* Co2CuAg4Al (P4mm): r2SCAN meta-GGA (remark: doubtful: the cell and its end members may not have kept one structure) energy of mixing from Co2Cu5Al and Co2Ag5Al in the Pmm2 structure 53.98 meV/atom